With hybrid DFT (HSE06), we obtain for O_i point defect near the interface of a-HfO2 on a-Al2O3 (depth of 0.9 Å in amorphous Al2O3 from interface 2, 2 O neighbor(s) in charge state +2, 2 Al and 2 Hf neighbor(s) in charge state -2) (remark: one site in one model; its depth differs with its charge; this method missed its lab check) a Fermi-contact term A_iso for O-17, atom of highest spin density, q = +1 of -67.9 MHz.

With ωB97M-V/SMD//B3LYP-D4, we obtain for Si–O bond scission in Si(CH3)3-OH, a molecular model of low-k organosilicate glass, via acidic hydrolysis with H3O⁺ in water (3 extra explicit H2O, [etchant] = 1 M, direct route, no adduct) (remark: this method missed its lab check; a lower path may exist; probably too high, as the hydronium must stay beside the bond) a gas-phase ΔEel part of the activation Gibbs energy at 25 °C of 7.1 kJ mol⁻¹, a solvation part of ΔG_act (continuum model, T = 25 °C) of 12.6 kJ mol⁻¹, a contribution of the zero-point energy change to the free energy of activation at 25 °C of 4.2 kJ mol⁻¹, a thermal contribution to the activation enthalpy (excluding zero-point energy) at 25 °C of 4.7 kJ mol⁻¹ and an entropic contribution (−TΔS‡) to the Gibbs free energy of activation at 25 °C of 38.2 kJ mol⁻¹.

Calculations on a C atom (bonded to 2 O and C, and to Ta of the surface) of intact adsorbed acetic acid on clean Ta(110) surface (surface coverage 0.81 nm⁻²) with r2SCAN ΔSCF on r2SCAN+rVV10 geometries (remark: at best metastable, as a reacted form is lower) yield a C 1s binding energy (referenced to the Fermi level, calibrated to one measured line) of 287.12 eV.

Calculations on HBr on GaN(10-10) with every top Ga capped by one NH2 and every top N capped by one H (coverage 1.01 per nm², reacted: split into Br (unbound) and H (on N), 1 Br-H bond opened) with RPBE-D3//r2SCAN+rVV10 (remark: not checked against measurements; other products may be lower) yield a reactive adsorption energy relative to the gas-phase molecule (negative = exothermic) of -1.71 eV.

Calculations on Ru(MeCp)2 adsorbed on Ru(0001) precovered with 7.5 CO per nm² (in-plane cell area 1.59 nm²) with optB88-vdW//rev-vdW-DF2 (remark: the same calculation in rev-vdW-DF2 missed its lab check on clean surfaces) yield a binding energy to the surface (negative if bound) of -1.55 eV and an adsorption energy difference from the bare surface (positive if weaker) of -0.29 eV.

Calculations on ZrCp(NMe2)3 adsorbed on bare monoclinic HfO2(001) (coverage 0.95 per nm², intact) with HSE06-D3//r2SCAN+rVV10 (remark: not checked against measurements; partly dissociated, with a bond stretched by over 18%; the surface is metastable, as it has a lower form; a bond of the surface opens) yield a ΔE_ads (negative means binding) of -4.45 eV.

Calculations on an Au substitutional on Ge in ordered GeSe0.25S0.75 [P-1] (ordered alloy, 2i, first shell of 2 S plus 1 Se averaging 2.48 Å, optimal growth conditions for this defect, elemental-referenced chemical potentials 0 eV for Au and 0 eV for Ge) with r2SCAN+rVV10 with HSE06 band edges (remark: not checked against measurements) yield an E_f(q = +1, EF = E_VBM) of 1.25 eV, an E_f(q = -1, EF = E_VBM) of 1.69 eV, an E_f(q = -2, EF = E_VBM) of 2.88 eV, an E_f(q = -3, EF = E_VBM) of 3.92 eV and a defect formation energy at mid-gap of 0.88 eV.

With hybrid DFT (HSE06), we obtain for the Ga–Mg complex (Ga_Al–Mg_Al) in theta-Al2O3 (charge 0, spin 1/2, on the Al site with 4 O at a mean 1.77 Å and the Al site with 6 O at a mean 1.93 Å, about C1 symmetry, nucleus: O with 2 Al at 1.72 to 1.73 Å and 1 Mg at 1.96 Å, 2.87 Å from the atom with the most spin) (remark: HSE06, which gave the structure, may spread the hole too far) a spin-up minus spin-down p occupation in the atom's PAW sphere of 0.029 electrons.